Crystal	Case	Functional	Remark	Internuclear distance of the nitrogen-carbon bond [Å]	Internuclear distance of the nitrogen-tantalum bond [Å]	Height above the topmost non-hydrogen atom of the adsorbate-free surface [Å]
bare alpha-Al₂O₃ (0001)	N atom (in C8H24N4Ta; bonded to 2 C and Ta; one of 2 alike) of reacted Ta(NMe2)5 (split into C8H24N4Ta (on Al and O) and C2H6N (on Al)), surface coverage 0.73 nm⁻²	r2SCAN+rVV10	other products may be lower	1.46	2.01	4.3